{"formula": "orthorhombic Ta2O5", "sg": "Cmmm", "case": "Ir substituting for Ta (Ir_Ta), 1 out of 8", "xc": "SCAN+rVV10", "remark": "doubtful: differences from other cells or methods may come from unequal k-meshes, smearings or other settings", "largest local spin magnetic moment μ_spin [μB]": 1.012}
{"formula": "Be4CoAl", "sg": "F-43m", "case": "neutral Co vacancy, 48-atom cell", "xc": "HSE03", "cell spin magnetic moment [μB]": 1, "largest local spin magnetic moment μ_spin [μB]": 0.311}
{"formula": "stannite-type Cu2HgSnSe4", "xc": "PBEsol0", "theoretical maximum gap around the Fermi energy [eV]": 0.794, "theoretical energy gap between occupied and unoccupied states [eV]": 0.794, "experimental value": "band gap 0.17 eV (tetragonal)"}
{"formula": "cubic Cs2SeCl6", "sg": "Fm-3m", "case": "neutral interstitial Se (Se_i), 36-atom host supercell", "xc": "r2SCAN+D3(BJ)-ATM", "remark": "doubtful: the moment doesn't fit the electron count, so bands are partly filled on this k-mesh", "cell spin magnetic moment [μB]": 1, "largest local spin magnetic moment μ_spin [μB]": 0.181}
{"formula": "tetragonal LaCo2SiP", "sg": "I4mm", "xc": "DFT (LDA)", "theoretical band gap Eg [eV]": 0.00}
{"formula": "CaMgPt2Al2", "sg": "P-3m1", "case": "(10-10) surface, 7.6 Å film", "xc": "DFT (LDA)", "D(E) averaged from about 0.2 eV below to about 0.2 eV above EF [states/eV per atom]": 0.446}
{"formula": "monoclinic BaSr5O6", "sg": "C2/m", "xc": "SevenNet-l3i5 (machine-learned potential)", "softest optical mode frequency at q = 0 (negative if unstable) [1/cm]": 86.26}
{"formula": "triclinic ordered PbS0.5Se0.125Te0.375", "sg": "P-1", "case": "neutral missing Pb atom (V_Pb) (site 3 of 4), 32-atom host supercell", "xc": "vdW-DF3-opt2", "theoretical maximum gap around the Fermi energy [eV]": 0.737, "theoretical energy gap between occupied and unoccupied states [eV]": 0.000}
{"formula": "cubic Cu4Al", "sg": "P2_13", "xc": "DFT-r2SCAN", "a [Å]": 6.247}
{"formula": "trigonal MnNi3Ga2", "sg": "P-3m1", "xc": "vdW-DF2", "remark": "doubtful: it includes the strain energy of another functional's geometry", "formation energy [eV atom⁻¹]": -0.12}
{"formula": "In3Ga4P4As3", "sg": "R3m", "case": "neutral Ga vacancy (next to 4 As), 42-atom cell", "xc": "DFT-HSE06", "theoretical maximum gap around the Fermi energy [eV]": 0.611, "theoretical energy gap between occupied and unoccupied states [eV]": 0.000}
{"formula": "rhombohedral TlTaF6", "sg": "R-3", "case": "Pb substituting for Tl (Pb_Tl), 1 out of 4", "xc": "DFT (LDA)", "theoretical maximum gap around the Fermi energy [eV]": 4.383, "theoretical energy gap between occupied and unoccupied states [eV]": 0.000}
{"formula": "monoclinic CoPdNi", "sg": "C2/m", "xc": "DFT-HSE06", "magnetic moment per atom [μB per atom]": 1.07}
{"formula": "trigonal MnMo5Ru2C4N4", "sg": "P-3m1", "case": "far configuration", "xc": "DFT-HSE06", "remark": "doubtful: it includes the strain energy of another functional's geometry", "pair interaction energy E_int (negative values indicate attraction) [eV]": 0.265}
{"formula": "triclinic HSbS2", "sg": "P-1", "case": "neutral missing H atom (V_H), 32-atom host supercell", "xc": "r2SCAN+rVV10", "cell spin magnetic moment [μB]": 1, "largest local spin magnetic moment μ_spin [μB]": 0.159}
{"formula": "tetragonal Y5Bi4S(110) slab", "sg": "I4/m", "case": "d_slab = 13.6 Å", "xc": "DFT-PBEsol", "remark": "doubtful", "D(E) averaged from about 0.2 eV below to about 0.2 eV above EF [states/eV per atom]": 0.289}
{"formula": "monoclinic ordered Hg0.5Zn0.5S(010) slab", "sg": "Cm", "case": "d_slab = 5.9 Å", "xc": "r2SCAN+SOC", "remark": "doubtful: it includes the strain energy of another functional's geometry", "specific surface energy [J m-2]": 0.40}
{"formula": "anti-K2NiF4-type K4OBr2(100) slab", "case": "d_slab = 12.8 Å", "xc": "DFT-PBEsol", "specific surface energy [J m-2]": 0.19}
{"formula": "cubic NiZnAs", "sg": "F-43m", "case": "neutral As antisite on the Ni site (As_Ni), 24-atom host supercell", "xc": "BLYP", "D(E) averaged from about 0.4 eV below to about 0.4 eV above EF [states/eV per atom]": 0.359}
{"formula": "orthorhombic BaCoO3(100) slab", "sg": "Cmcm", "case": "d_slab = 11.4 Å", "xc": "r2SCAN+rVV10", "largest local spin magnetic moment μ_spin [μB]": 1.983}
{"formula": "tetragonal MgSc3Ru2(110) slab", "sg": "P4/mmm", "case": "d_slab = 6.8 Å", "xc": "DFT (LDA)", "theoretical band gap Eg [eV]": 0.00}
{"formula": "monoclinic ordered GeSe0.25Te0.5S0.25", "sg": "Cm", "xc": "DFT (LDA)", "remark": "doubtful: the gap is so narrow that the bands may be inverted", "electron effective mass [m_e]": 0.27}
{"formula": "orthorhombic Co2ZrGe2", "sg": "Fmmm", "xc": "DFT-PBEsol", "V/N [Å³/atom]": 14.2}
{"formula": "cubic LiSr2RuO6", "sg": "Fm-3m", "case": "neutral Ru antisite on the Li site (Ru_Li), 40-atom host supercell", "xc": "PBEsol+DMFT", "largest paramagnetic-state d-shell local moment at long times [μB]": 1.757, "largest instantaneous d-shell magnetic moment [μB]": 2.292}